Simulation summary

## monoclinic InAgTeSe (P21, #4)
MS0 results
remark: doubtful: it includes the strain energy of another functional's geometry
E_mix (ref. AgInTe2 and AgInSe2, both P21): 10.30 meV per atom